Simulation summary

PBEsol predicts that L10 CdPt has an electrical resistivity at 300 K of 3.5 μΩ-cm.
PBEsol predicts that lithium niobate-type ZnGeO<sub>3</sub> has a formation energy per atom of -1.62 eV/atom.
HSE06 predicts that BaSrC2O6 (space group P21/m) has a calculated band gap of 6.31 eV.
SevenNet-l3i5 (machine-learned potential) predicts that GaV<sub>4</sub>Ge (space group P4/mmm, #123) (remark: without LO-TO splitting) has a highest optical phonon frequency at Γ of 295 cm-1.
PBEsol gives Co<sub>4</sub>GeSi (space group P4/mmm, #123) an electronic density of states near the Fermi level (within about 0.2 eV) of 1.486 states/eV per atom, a spin polarisation near the Fermi level of -42.20 % and a maximum local spin moment of 0.290 Bohr magnetons.
LDA gives AuTi<sub>3</sub> (space group P4/mmm, #123) an electronic density of states near the Fermi level (within about 0.2 eV) of 1.045 states/eV per atom and a ⟨v<sub>F</sub>⟩ of 2.014 10⁵ m/s.
r²SCAN+D3(BJ)-ATM+SOC gives Ag<sub>3</sub>ScAs<sub>2</sub>O<sub>8</sub> (space group C2/m, #12) (+3% strain applied along the [010] axis) a strain energy of 4.500 meV atom⁻¹ and a uniaxial stress (tension positive) of 3.633 GPa.
PET-OMat-S (machine-learned potential) gives In<sub>5</sub>GaN<sub>2</sub>Bi<sub>4</sub> (space group C2, #5) (remark: without LO-TO splitting) a highest optical phonon frequency at Γ of 489 cm-1.
r2SCAN predicts that AuY<sub>2</sub>LiO<sub>2</sub>Te<sub>2</sub> (space group P-4m2, #115) has a lowest optical phonon frequency at Γ (imaginary shown as negative) of 31.25 cm-1.
PBEsol+D3(BJ) predicts that BaB<sub>2</sub>C<sub>2</sub> (space group I4/mcm, #140) has a formation energy per atom of -0.26 eV/atom.
LDA gives Y<sub>3</sub>Si<sub>2</sub> (space group P4/mbm, #127) a cell volume per atom of 22.3 A^3/atom.
PET-OMAD-S (machine-learned potential) predicts that AlTi<sub>3</sub>B<sub>4</sub> (space group Pmmm, #47) has a cell volume per atom of 10.1 A^3/atom.
BEEF-vdW predicts that AgCu2PS4 (space group Pmn21) (+1.6% uniaxial strain along [010]) has a calculated band gap of 1.14 eV.
MACE-MPA-0 (machine-learned potential) gives YGaSe2 (space group Pm) a formation energy per atom of -1.27 eV/atom.
PBEsol predicts that ZrSH2 (space group R3m) has a formation energy per atom of -1.02 eV/atom.
r2SCAN gives AlNi<sub>6</sub>Si (space group P4/mmm, #123) a cell volume per atom of 10.7 A^3/atom.
r2SCAN gives MoRe<sub>2</sub>Ti (space group Fm-3m, #225) an electrical resistivity at 300 K of 12.6 μΩ-cm.
HSE06 predicts that Zn<sub>2</sub>HgCdMg<sub>2</sub>Te<sub>6</sub> (space group P2, #3) (+1.2% biaxial strain parallel to (001)) has a calculated minimum direct band gap of 1.272 eV, a strain energy of 2.147 meV atom⁻¹ and a mean in-plane normal stress in the tension-positive convention of 0.970 GPa.
PBEsol predicts that Mg2HgZnTe2Se2 (space group Pmm2) has a shear modulus (VRH average) of 15.48 GPa, a Hill Young's modulus E<sub>H</sub> of 41.70 GPa, a highest Gamma-point phonon wavenumber of the calculated cell of 275.7 cm-1, a mixing enthalpy with respect to Pmm2 Mg<sub>2</sub>HgZnTe<sub>4</sub> and Pmm2 Mg<sub>2</sub>HgZnSe<sub>4</sub> of 16.36 meV atom⁻¹, a Voigt-Reuss-Hill Poisson ratio ν<sub>VRH</sub> of 0.347 and a polycrystalline longitudinal sound velocity of 3.555 km/s.
LDA gives Al<sub>4</sub>W (space group I4/m, #87) a calculated band gap of 0.00 eV.
HSE06 predicts that TiMgO<sub>3</sub> (space group Cmc2<sub>1</sub>, #36) has a calculated minimum direct band gap of 4.114 eV. In experiments on TiMgO3 (R-3), the band gap is 3.7 eV (298 K).
r2SCAN gives Al3NAs2 (space group I-4m2) (-0.75% uniaxial strain along [110]) a calculated band gap of 0.60 eV.
HSE06 predicts that SnZnSc<sub>2</sub>O<sub>6</sub> (space group R3, #146) (-2% strain applied along the [0001] axis) has a calculated minimum direct band gap of 4.904 eV.
rVV10 predicts that Sn<sub>2</sub>GeSSe<sub>5</sub> (space group P3m1, #156) has a lowest optical phonon frequency at Γ (imaginary shown as negative) of 19.04 cm-1.
rVV10 predicts that MoTiSe4 (space group P-6m2) has a formation energy per atom of -0.76 eV/atom.
r2SCAN predicts that MnCd<sub>2</sub>I<sub>5</sub>Cl (space group Cm, #8) (uniaxial strain ∥ [100]: +3%, transverse dimensions constant) has a net magnetization of 0.56 μ_B/atom.
MACE-MPA-0 (machine-learned potential) gives Al<sub>3</sub>InN<sub>2</sub>As<sub>2</sub> (space group P3m1, #156) (shear strain of +3.6% between the [1-100] and [11-20] directions) a lowest optical phonon frequency at Γ (imaginary shown as negative) of 58.58 cm-1.
BLYP predicts that SrO<sub>2</sub> (space group Cmcm, #63) (same cell size and shape as CaO<sub>2</sub>) has a calculated minimum direct band gap of 2.679 eV.
LDA predicts that Nb4Co (space group I4/m) (on the lattice of Nb4Rh) has an electronic density of states near the Fermi level (within about 0.2 eV) of 1.010 states/eV per atom.
HISS predicts that ZnCa<sub>4</sub>O<sub>5</sub> (space group I4, #79) (shear strain of +3.6% between the [001] and [110] directions) has a calculated band gap of 5.85 eV.
PBEsol predicts that ZnCd<sub>2</sub>MgSO<sub>3</sub> (space group Pm, #6) has a cell volume per atom of 15.6 A^3/atom.
r²SCAN+rVV10 predicts that CsPbInCl6 (space group P312) (-2.4% uniaxial strain along [11-20]) has a strain energy of 0.211 meV atom⁻¹ and a uniaxial stress (tension positive) of -0.087 GPa.